| compound | space group | case | functional | result |
|---|---|---|---|---|
| Ru2RhPt | P2/m | at a pressure of 5 GPa | PBE | DOS within ~0.2 eV of EF 1.164 states/eV per atom; mean magnitude of the group velocity on the Fermi surface 4.656 10⁵ m/s |
| VSnSe4 | - | nanosheet, in-plane uniaxial ε = -2%, ⊥ shortest lattice translation | WC | DOS within ~0.2 eV of EF 0.484 states/eV per atom |
| ZrTi2N3 | Immm | ε_biax = +0.5% in the (010) plane | AM05 | DOS within ~0.2 eV of EF 0.419 states/eV per atom |
| NiPd | P-6m2 | - | revPBE | DOS within ~0.2 eV of EF 2.090 states/eV per atom; spin polarization ratio near the Fermi energy -84.89 %; largest on-site spin moment 0.847 μB |
| Pd5RuGe3 | Amm2 | - | r2SCAN+rVV10 | DOS within ~0.2 eV of EF 0.493 states/eV per atom |
| BiVP2Br2 | P-6m2 | - | LDA | DOS within ~0.2 eV of EF 0.549 states/eV per atom |
| Hg3Sb | Pmmm | - | PBE | DOS within ~0.2 eV of EF 0.426 states/eV per atom; mean magnitude of the group velocity on the Fermi surface 9.108 10⁵ m/s |
| ZrMoN2 | P-6m2 | -1% biaxial strain in the (10-10) plane | PBEsol | DOS within ~0.2 eV of EF 0.553 states/eV per atom; total energy per atom referenced to zero strain 3.580 meV/atom; average in-plane stress (σxx + σyy)/2 (tensile > 0) -5.346 GPa |